First-principles data

Compound  Space group  Method  Remark  Result
SrCsTeCl  P4/nmm, tetragonal  DFT-r2SCAN  -  net magnetic moment 0.00 μB per atom
MnCN2  Fdd2  DFT-HSE06  -  calculated least direct gap 4.49 eV; density 2.67 g/cm³
BiPa₃N  Pm-3m, cubic  DFT-r2SCAN  -  bulk modulus 133 GPa
RhRb₂H₅  P4₂nm, tetragonal  DFT-r2SCAN  -  net magnetic moment 0.00 μB per atom
HgCuSbTeSe₂  Cmc2₁, orthorhombic  r2SCAN+rVV10  -  volume 26.9 Å³ per atom
LuCu5S4  C2/c  DFT-HSE06  -  calculated band gap 2.37 eV
Pt₂RuNi₄Mn  I4/mmm, tetragonal  DFT-r2SCAN  -  net magnetic moment 1.23 μB per atom
MgBe2P2  P-3m1  HSEsol  -  formation energy -0.57 eV per atom
lithium cadmium borate (LiCdBO₃)  P-6, hexagonal  DFT-r2SCAN  -  formation energy -2.15 eV per atom
Na3Ti6NbO16  P21/m  r2SCAN+rVV10  -  bulk modulus 59 GPa
copper silver selenide (AgCuSe)  P4/nmm, tetragonal  DFT-r2SCAN  -  formation energy -0.10 eV per atom
Fe₂NdBaO₅  P4/mmm, tetragonal  r2SCAN+U  4f moments left out  net magnetic moment 0.00 μB per atom